At the HSE06 on r2SCAN geometries level, an O atom (bonded to 2 In and 1 Zn; 2.92 Å from the defect) at an O vacancy holding one H (charge -1; as H on metal; the missing O was bonded to 3 In and 1 Zn; nearest metals In at 2.2 Å, In at 2.2 Å, Zn at 2.3 Å, In at 2.3 Å and In at 3.1 Å) in amorphous In-Zn oxide (In:Zn = 1:2) (remark: such values missed their lab check; a learned potential made the glass; it may ionize in a larger cell; metals trap two of the electrons, and in HSE06 such forms are almost never as stable as charge +1) shows a ¹⁷O QCC (C_Q) of -3.76 MHz. At the r2SCAN+rVV10 level, the band of the antisymmetric N-C stretch of CH3 bonded to N (one mode per cell) at the reacting site after the step SiMe3(NMe2) → SiMe3* + NMe2* on adsorbate-free InAs(110) (lateral cell size 1.6 nm²) (remark: the product may have lower forms) shows a harmonic frequency of 1190 cm⁻¹ and a harmonic freq. (deuterated, H → D) of 1182 cm⁻¹. At the ωB97M-V//ωB97X-D3(BJ) level, the reaction of SiH$_{2}$Cl$_{2}$ with HBr to form SiH$_{2}$BrCl and HCl in the gas phase (remark: this method missed its lab check on activation energies) shows a ΔH‡ (298 K, singlet path, vs. separated reactants) of 141.8 kJ/mol. According to rev-vdW-DF2, the reaction CH3CH2CH2* → CH3CH2CH* + H* on Si-terminated Mo5Si3(110) (remark: the barrier may be too low, as DFT didn't follow the whole path) has a d$_{TS}$(C-H), breaking bond of 1.91 Å, a magnitude of the imaginary vibrational wavenumber at the saddle point, slab kept rigid of 688 cm⁻¹, a net charge on the adsorbate at the saddle point (Bader partitioning) of -0.68 e and a ZPE(TS) − ZPE(reactant state) of -0.14 eV. At the HSE06 level, the C_O-H complex near the amorphous Al$_{2}$O$_{3}$/bixbyite In$_{2}$O$_{3}$(001) interface (d$_{int}$ = 0.4 Å (in a-Al$_{2}$O$_{3}$, from interface #1)) (remark: one site in one model; the defect moves or rebonds away from this site; the passivant doesn't stay bonded at the defect; a nearby site is lower; a lower state of another sort isn't counted; includes a wider rearrangement of the stack; an unsure charge correction; its depth differs with its charge; not checked against measurements) shows a binding energy (positive if bound) relative to interstitial H 7.3 Å into the bixbyite In2O3 (Fermi level at the VBM of bixbyite In2O3) of 0.27 eV and a binding energy (positive if bound) relative to interstitial H 7.3 Å into the bixbyite In2O3 (Fermi level at mid-gap of bixbyite In2O3) of 0.27 eV. According to a mean-field microkinetic model on optB88-vdW//rev-vdW-DF2 (worse than guessing on published processes), thermal ALD MoSi$_{2}$ from MoI$_{4}$ + SiH$_{4}$ (in that order) on Mo/Si-terminated tetragonal MoSi$_{2}$(110) (doses: 10 Pa for 2 s then 100 Pa for 10 s, with 5 s purges) (remark: this model missed its lab check; growth from the precursor alone may be false) has an ALD window lower temperature limit, 50–400 °C scan of 375 °C and an upper bound of the ALD temperature window, 50–400 °C scan of 400 °C. According to transition-state theory on rev-vdW-DF2//r2SCAN+rVV10, the reaction O-AlMe2* + O3 → O-AlMe(OOOMe)* (oxidant's insertion; following O-H* + AlMe3 → O-AlMe2* + CH4; the grafted Al is bonded to one O and one OH of the surface) on α-cristobalite SiO$_{2}$(101) surface with a single-silanol density of 4.9 nm⁻² (1.63 nm² slab cell) (remark: not checked against measurements; a barrierless path may exist; a lower path may exist; one determinant describes ozone poorly; the surface has already gained unpaired spins) has a common logarithm of the rate constant in s⁻¹ for the adsorbed reactant to cross the barrier at 100 °C of 11.2, a common logarithm of the rate constant in s⁻¹ for the adsorbed reactant to cross the barrier at 200 °C of 11.3, a common logarithm of the rate constant in s⁻¹ for the adsorbed reactant to cross the barrier at 300 °C of 11.4 and a common logarithm of the rate constant in s⁻¹ for the adsorbed reactant to cross the barrier at 400 °C of 11.5. At the r2SCAN level, the $\mathrm{Cl_{O}}$-$\mathrm{Ga_{Al}}$ complex in alpha-Al$_{2}$O$_{3}$ (space group R$\bar{3}$c, no. 167) (charge state -1) (remark: such values missed their lab check, which had only other elements) shows an Al 2p E$_{B}$(defective) − E$_{B}$(pristine) in the initial-state picture for an atom 2.4 Å from the defect centre of -0.49 eV, an Al 2p E$_{B}$(defective) − E$_{B}$(pristine) in the initial-state picture for an atom 2.6 Å from the defect centre of -0.46 eV, an Al 2p E$_{B}$(defective) − E$_{B}$(pristine) in the initial-state picture for an atom 3.2 Å from the defect centre of -0.17 eV and an Al 2p E$_{B}$(defective) − E$_{B}$(pristine) in the initial-state picture for an atom 3.4 Å from the defect centre of -0.60 eV.